CoAl5 (I4/mcm) by HSE06 hybrid DFT => electronic density of states near the Fermi level (within about 0.4 eV) 0.233 states/eV per atom
LuCu6O8 (I4/mmm), Se-on-O substitution, substituted fraction x = 1/16 by r2SCAN+SOC => electronic density of states near the Fermi level (within about 0.4 eV) 0.423 states/eV per atom
SrAu2SnSe4 (I222) by DFT-LDA => orientationally averaged effective hole mass (harmonic average) 0.463 m0
HfFe4Ge2 (P42/mnm), (100) face, 10.4-Å-thick slab by HSE12s => WF 4.52 eV
CaPtCuGa2 (P4/nmm) by SG4 (remark: doubtful: it includes the strain energy of another functional's geometry) => E_f -0.58 eV atom⁻¹
BaGa3Al (I4mm), (100) face, 6.8-Å-thick slab by DFT (PBEsol) => specific surface energy 0.84 J/m2
Ca3Mg7In4 (P-1) by r2SCAN meta-GGA => a 4.778 angstrom, lattice parameter b 8.958 angstrom, cell parameter along the c axis 9.404 angstrom
Pd5Ag7Sn3Sb (Pm), Zn-on-Ag substitution (site 6 of 7), substituted fraction x = 1/14 by HSE06 hybrid DFT => ΔE_sub -0.35 eV
NaZrS2 (R-3m), (11-20) face, 7.2-Å-thick slab by HSE06 hybrid DFT => electronic density of states near the Fermi level (within about 0.2 eV) 0.246 states/eV per atom
thortveitite-type In2Si2O7, Se-on-In substitution, substituted fraction x = 1/6 by DFT (PBEsol) => calculated largest eigenvalue gap in the neighborhood of the Fermi level 1.532 eV, calculated E_LUMO − E_HOMO 0.601 eV
Ti2FePt (P4/mmm), (110) surface, 8.1 Å film by HSE06 hybrid DFT => calculated bandgap energy 0.00 eV
Ba2MgH6 (Fm-3m), Sb-on-Mg substitution, substituted fraction x = 1/8 by r2SCAN meta-GGA => a 8.177 angstrom, mean dopant–neighbour distance over the 6 closest atoms 2.133 angstrom, relative change in volume per atom 3.223 %